Computed values

With r2SCAN+rVV10, we obtain for SnMg2Cl6 (P-31m) a Bader partial charge averaged over Mg sites of 1.74 e, a Bader partial charge averaged over Sn sites of 1.40 e and a Bader partial charge averaged over Cl sites of -0.81 e.

Calculations on ScIrPdSn (F-43m) with r2SCAN yield a Bader partial charge averaged over Sc sites of 1.62 e, a Bader partial charge averaged over Ir sites of -1.49 e, a Bader partial charge averaged over Pd sites of -0.68 e and a Bader partial charge averaged over Sn sites of 0.55 e.

Calculations on MoSn2NaF8 (P-1) with r2SCAN+U yield a Bader partial charge averaged over Na sites of 0.90 e, a Bader partial charge averaged over Sn sites of 1.61 e, a Bader partial charge averaged over Mo sites of 2.20 e and a Bader partial charge averaged over F sites of -0.79 e.

Calculations on MnY4OSe6 (P6_3mc) with r2SCAN yield a Bader partial charge averaged over Y sites of 2.02 e, a Bader partial charge averaged over Mn sites of 1.12 e, a Bader partial charge averaged over O sites of -1.46 e and a Bader partial charge averaged over Se sites of -1.29 e.